Calculated properties

According to SevenNet-0 (machine-learned potential), Ag2BiAsO6 (C2, #5) has a bulk elastic modulus of 76 GPa.
According to LAK, Mg5STe4 (I-4m2, #119) has an average electron effective mass of 0.27 m₀.
At the r2SCAN level, Cu2AlBS4 (I-4, #82) (-0.8% (001) biaxial strain) shows a theoretical E_g^dir of 2.212 eV.
At the PBEsol level, enargite-type copper(I) tetrathiophosphate (remark: doubtful) shows a mean clamped-ion dielectric constant of 10.24 and a static refractive index n(0) averaged over directions of 3.200.
At the PBEsol level, ZrPt3Si2 (P6/mmm) (on the lattice of ZrCo3Si2) shows an average nearest-neighbor distance of 2.370 Å and a ⟨d_NN⟩ (Pt site, 8-fold coordination) of 2.371 Å.
At the PBEsol level, Mg4Mn4Sn3Ge (I4mm, #107) shows a DOS within ~0.4 eV of E_F of 0.591 states/eV per atom, a degree of spin polarisation around E_F of -20.97 %, a Voigt–Reuss–Hill shear modulus of 33.92 GPa, a Young's modulus E in the Hill approximation of 88.68 GPa, a C11 of 148.1 GPa and a C12 of 41.24 GPa.
According to PET-MAD-S 1.6 (machine-learned potential), Ga5SbAs4 (I-4m2, #119) has a Voigt–Reuss–Hill shear modulus of 38.45 GPa, a Young's modulus E in the Hill approximation of 95.00 GPa, a C11 of 117.2 GPa, a C12 of 20.49 GPa, a C13 of 42.01 GPa and a C33 of 95.12 GPa.
At the PBEsol level, ScBC (P63/mmc, #194) shows a DOS within ~0.2 eV of E_F of 0.122 states/eV per atom, a polarization-averaged intraband plasma energy of 4.692 eV, an ab-plane unscreened plasma frequency of 4.714 eV, an ω_p ∥ c of 4.649 eV, a product of resistivity and electron mean free path, averaged over directions of 17.86 10⁻¹⁶ Ω m² and an in-plane ρλ product of 18.32 10⁻¹⁶ Ω m².
According to optB88-vdW, LaO2 (Amm2, #38) has a structural energy difference relative to the Immm form of -18.73 meV per atom.
At the PET-OMat-S (machine-learned potential) level, Sc2Ni2Ga (Immm, #71) shows a bulk elastic modulus of 109 GPa.
At the SevenNet-l3i5 (machine-learned potential) level, MgAgS2O6 (C2/m, #12) shows an atomic volume of 15 Å^3/atom.
At the r²SCANh+SOC level, In4P2AsSb (P3m1, #156) (-1% (0001) biaxial strain) shows a theoretical band gap E_g of 0.4 eV.
According to WC, IrPtSn4 (P4/mmm, #123) has a theoretical band gap E_g of 0.0 eV.
According to TM, TlAlPAs (Cc, #9) has an atomic volume of 25 Å^3/atom.
At the PBEsol level, Y4NbV3Si4 (I-42m, #121) shows a minimum optical phonon frequency ω_min at the Γ point (imaginary modes negative) of 118.0 1/cm.
According to r²SCAN-L, Y4Ge2N (I4/mmm, #139) has a DOS within ~0.2 eV of E_F of 0.734 states/eV per atom.